Computed values

Crystal  Space group  Method  Formation energy [eV/atom]
Ag$_{3}$Cl$_{6}$I$_{2}$Th  C2/m, monoclinic  r2SCAN+rVV10  -1.27
Nb4WMn5  P4/mmm  r2SCAN  0.07
Au$_{3}$NbZr$_{4}$  P4/mmm, tetragonal  r2SCAN  -0.39
Hf3Au4  I4/mmm  r2SCAN  -0.60
Al$_{3}$La$_{2}$Ni$_{2}$  C2/m, monoclinic  r2SCAN  -0.54
F$_{6}$HgNaTl  P4$_{2}$nm, tetragonal  r2SCAN  -2.09
AlBaLaO$_{4}$  P2$_{1}$/m, monoclinic  r2SCAN  -3.32
Br$_{2}$Pd$_{2}$Se  I4$_{1}$/amd, tetragonal  r2SCAN+rVV10  -0.28
AuCaIn  P-6m2, hexagonal  r2SCAN  -0.72
Br$_{4}$KMnRb  P2$_{1}$/m, monoclinic  r2SCAN+U+rVV10  -1.67
Br$_{8}$CoFe$_{2}$Rb  P1, triclinic  r2SCAN+U+rVV10  -0.87
MoTi$_{2}$  Pnma, orthorhombic  r2SCAN  -0.05
KZnNpSe3  Cmcm  r2SCAN+rVV10  -1.46
Ni$_{3}$Sb$_{5}$Sn  P2/m, monoclinic  r2SCAN  -0.18
AsCaMg$_{2}$P  P3m1, trigonal  r2SCAN  -1.14
C$_{8}$H$_{9}$NS  P2$_{1}$/c, monoclinic  r2SCAN+rVV10  -0.06
Co$_{2}$Mg$_{3}$P$_{2}$  Cmcm, orthorhombic  r2SCAN  -0.49
NiSr$_{6}$Zn  Amm2, orthorhombic  r2SCAN  -0.01
C8H8Br2N2O3  Cc  r2SCAN+rVV10  -0.11
AsBaPd$_{2}$  I4$_{1}$/amd, tetragonal  r2SCAN+rVV10  -0.74
Ba$_{2}$In$_{2}$Sb$_{3}$  C2/m, monoclinic  r2SCAN+rVV10  -0.81
Ba$_{4}$BiS$_{2}$  Cmcm, orthorhombic  r2SCAN+rVV10  -1.79
Rb2LiRhBr6  P-3m1, #164  r2SCAN+rVV10  -1.40
Br$_{6}$In$_{2}$LiPu  R-3, rhombohedral  r2SCAN+rVV10  -1.38
F$_{3}$O$_{3}$V$_{2}$  P1, triclinic  r2SCAN+U  -2.66
S$_{2}$Sb$_{2}$Se  C2/m, monoclinic  r2SCAN+rVV10  -0.25
Sc4AuIn3  P4/mmm  r2SCAN  -0.61
C$_{24}$H$_{34}$N$_{2}$O$_{10}$  P-1, triclinic  r2SCAN+rVV10  -0.41
Ta$_{2}$V$_{4}$W$_{5}$  P-1, triclinic  r2SCAN  -0.04
Sr2Pd3Au  R-3m  r2SCAN  -0.70
LaY2P  R-3m  r2SCAN+rVV10  -0.83
K2CaI2Cl2  I4/mmm  r2SCAN+rVV10  -2.15